Calculated properties

YZn2Al (P63/mmc, hexagonal)
functional: r²SCAN
energy of formation: -0.42 eV/atom

Pb2CdSnTe4 (R-3m, rhombohedral)
functional: r²SCAN
energy of formation: -0.42 eV/atom